{"compound": "Hf1 V4 Zr1", "space_group": "F-43m", "system": "neutral missing Hf atom (Va(Hf)), calculated in a cell of 24 atoms", "method": "optB88-vdW", "density of states within about 0.4 eV of the Fermi energy [states/eV per atom]": 1.428}
{"compound": "As1 S2 Sc4 Si1", "space_group": "P2/m", "method": "HISS", "density of states within about 0.4 eV of the Fermi energy [states/eV per atom]": 0.206}
{"compound": "SrCa3Sn4O12", "space_group": "Pm", "system": "neutral O vacancy (site 8 of 8), 40-atom cell, from the pure elements", "method": "r²SCAN+D3(BJ)-ATM", "formation enthalpy [eV]": 4.92}
{"compound": "Hf1 S3 Te1 Zr1", "space_group": "P2/m", "system": "Sb incorporated on the Hf sublattice (Sb(Hf)) (4-fold site), substituted fraction x = 1/4", "method": "r²SCAN+D3(BJ)-ATM", "remark": "doubtful", "cell spin magnetic moment [Bohr magnetons]": 0.375, "highest spin moment of any atom [Bohr magnetons]": 0.055}
{"compound": "Br6 Mn1 V2", "space_group": "C2/m", "system": "2D sheet, 1-layer slab", "method": "rVV10", "remark": "not the ground state", "formation energy [eV per atom]": -0.98}
{"compound": "Ag1 Cu2 Sb1 Se4", "space_group": "I-42m", "system": "neutral Sb-on-Se antisite (Sb(Se)), calculated in a cell of 32 atoms", "method": "SG4", "density of states within about 0.4 eV of the Fermi energy [states/eV per atom]": 0.348}
{"compound": "Bi3 O2 S4 Sb1", "space_group": "Cm", "method": "HSE06", "strong-absorption edge at α = 10 × 10⁴ cm⁻¹ [eV]": 2.567, "R at 589 nm [%]": 32.73, "refractive index at 589 nm": 3.674, "imaginary refractive index (589 nm)": 0.004, "refractive index at 193 nm": 1.337, "imaginary refractive index (193 nm)": 2.058}
{"compound": "IrO2", "system": "(100) film, about 9 Å thick, with Se for the outermost O", "method": "PBEsol", "work function Φ [eV]": 4.99}
{"compound": "Co2 La1(11-20) surface", "space_group": "P6/mmm", "system": "5.8 Å thick layer", "method": "AM05", "work function Φ [eV]": 2.77}
{"compound": "Ca1 Cu2 Ga1 Ge1", "space_group": "Imm2", "system": "neutral Ge-on-Cu antisite (Ge(Cu)) (5-fold site), calculated in a cell of 25 atoms", "method": "HSE06", "density of states within about 0.4 eV of the Fermi energy [states/eV per atom]": 0.263}
{"compound": "Cu2 Ga9 Y3", "space_group": "C2/m", "system": "Sn incorporated on the Ga sublattice (Sn(Ga)) (6-fold site), substituted fraction x = 1/18", "method": "SevenNet-0 (machine-learned potential)", "substitution energy E_sub [eV]": 0.27}
{"compound": "Cu2 Ge1 Se1 Te2(100) surface", "space_group": "Imm2", "system": "4.2 Å thick layer", "method": "PBEsol", "ionization potential (IP) [eV]": 4.65}
{"compound": "Al10 Cu1 Pt1 W4", "space_group": "Fmmm", "system": "Zn incorporated on the Al sublattice (Zn(Al)) (next to 6 Al, 1 Cu, 1 Pt and 4 W), substituted fraction x = 1/20", "method": "r2SCAN", "density of states within about 0.4 eV of the Fermi energy [states/eV per atom]": 0.347}
{"compound": "Br6 Cd1 Sb1 Tl1", "space_group": "P312", "system": "neutral H interstitial (H(i)), calculated in a cell of 27 atoms", "method": "r2SCAN", "maximum host-atom displacement [Å]": 0.976}
{"compound": "C2 I3 N2 Rb1", "space_group": "Pmmn", "system": "neutral missing N atom (V(N)), calculated in a cell of 32 atoms", "method": "PBEsol", "cell spin magnetic moment [Bohr magnetons]": 1}
{"compound": "Ru1 Ta8(110) surface", "space_group": "I4/mmm", "system": "13.8 Å thick layer", "method": "r2SCAN", "work function Φ [eV]": 4.88}
{"compound": "trigonal BaSi2", "space_group": "P-3m1", "system": "Sc incorporated on the Ba sublattice (Sc(Ba)), x_Sc = 25%", "method": "r2SCAN", "unit cell dimension a [Å]": 4.005, "cell parameter along the c axis [Å]": 5.120, "⟨d⟩ from the doped site to its 6 NNs [Å]": 3.079, "volume change per atom [%]": -6.965}
{"compound": "Mn1 S2", "space_group": "P-3m1", "system": "2D sheet, 2-layer", "method": "r²SCAN+rVV10", "electron affinity χ [eV]": 5.53}
{"compound": "KInBr3", "space_group": "P-3", "system": "Rb substituting for K (9-fold site), 1 in 8", "method": "LDA", "calculated widest gap in the density of states around E_F [eV]": 2.269, "calculated occupied-unoccupied gap [eV]": 2.269}
{"compound": "Cd2 K1 P2 Rb1", "space_group": "P-3m1", "method": "HSE06", "volume [Å3/atom]": 29.3}
{"compound": "Al2 Ga4 Pd3 Ru3", "space_group": "C2/m", "method": "PET-OMAD-S (machine-learned potential)", "bulk modulus B [GPa]": 177}
{"compound": "Hg2 Te3 Zn1", "space_group": "P3m1", "system": "Li incorporated on the Hg sublattice (Li(Hg)) (site 1 of 2), substituted fraction x = 1/8", "method": "HSE06", "calculated widest gap in the density of states around E_F [eV]": 0.788, "calculated occupied-unoccupied gap [eV]": 0.000}
{"compound": "F5 K1 Na1 Nb1 O1(100) surface", "space_group": "P4/nmm", "system": "6.0 Å thick layer", "method": "r2SCAN", "specific surface energy [J m-2]": 0.28}
{"compound": "Ca1 P2 Zn2", "space_group": "P-3m1", "system": "neutral Ca-on-Zn antisite (Ca(Zn)), calculated in a cell of 30 atoms", "method": "HSE06@PBE", "calculated widest gap in the density of states around E_F [eV]": 1.707, "calculated occupied-unoccupied gap [eV]": 1.707}
{"compound": "Rh3 Zn1", "space_group": "I4/mmm", "system": "neutral O interstitial (O(i)), zinc-rich, 32 atoms/cell", "method": "MS1", "remark": "doubtful: it includes the strain energy of another functional's geometry", "formation enthalpy [eV]": 1.76}
{"compound": "Ag2 Ba1 F2 Sr1 Te2", "space_group": "P4mm", "system": "H incorporated on the F sublattice (H(F)), substituted fraction x = 1/8", "method": "LDA", "remark": "doubtful: it includes the strain energy of another functional's geometry", "substitution energy E_sub [eV]": 5.24}
{"compound": "Fe1 Ru1 Sc10", "space_group": "P-1", "method": "LDA", "density of states within about 0.4 eV of the Fermi energy [states/eV per atom]": 1.263}
{"compound": "Cd1 O8 Sn2 Zn3", "space_group": "R-3m", "system": "neutral Cd-on-Sn antisite (Cd(Sn)), calculated in a cell of 28 atoms", "method": "PBEsol", "cell spin magnetic moment [Bohr magnetons]": 2, "highest spin moment of any atom [Bohr magnetons]": 0.313}
{"compound": "Cs2NaLiGe2F12", "space_group": "C2", "method": "r2SCAN", "volume [Å3/atom]": 17.7}
{"compound": "alpha-ZrSi(110) surface", "system": "5.0 Å thick layer", "method": "r2SCAN", "specific surface energy [J m-2]": 1.89}
{"compound": "Be1 Li1 N1(001) surface", "space_group": "P21/c", "system": "9.4 Å thick layer", "method": "HISS", "electron affinity χ [eV]": 2.94}
{"compound": "Cl6 Cs2 Rh1 Tl1", "space_group": "Fm-3m", "system": "Te incorporated on the Cl sublattice (Te(Cl)), substituted fraction x = 1/24", "method": "PBEsol", "cell spin magnetic moment [Bohr magnetons]": 1, "highest spin moment of any atom [Bohr magnetons]": 0.313}